DFT results

Formula  Space group  System  Method  Remark  Result
BaRh₂GaAs  I4mm, no. 107  -  r2SCAN  -  formation energy per atom -0.88 eV/atom
CaYPd₆  P6̄m2, no. 187  neutral calcium on the yttrium site, pure-element reservoirs, 48-atom supercell  rev-vdW-DF2  doubtful: it includes the strain energy of another functional's geometry  energy of formation 1.47 eV
La₃ScAl₄O₁₂  Im3̄m, no. 229  -  PBEsol  -  formation energy per atom -3.32 eV/atom
ordered Sn₀.₄Ge₀.₂Si₀.₄  C2/m, no. 12  antimony-on-germanium substitution, site fraction 1/6  MS-B86bl  doubtful  DOS within ~0.4 eV of EF 0.294 states/eV per atom
rock-salt GaTe  Fm-3m  (001) surface, 8.7 Å film  r2SCAN  -  mean NN distance 2.896 Å; slab thickness between the outermost nuclei 6.288 Å; minimum distance between any two atoms 2.852 Å
Na₂MnSnBr₆  R3, no. 146  neutral sodium on the tin site, cell size N_atoms = 40  PBEsol  -  calculated largest energy gap near the Fermi level 1.103 eV; calculated E_gap (HOMO-LUMO) 0.000 eV
(010) GaAl₄As₂Sb₃ surface  Cm, no. 8  slab thickness = 4.2 Å  MACE-MPA-0 (machine-learned potential)  -  surface energy 0.48 J/m^2
Au₃TaSe₂S₂  Cmm2, no. 35  -  WC  doubtful: it includes the strain energy of another functional's geometry  formation energy per atom -0.31 eV/atom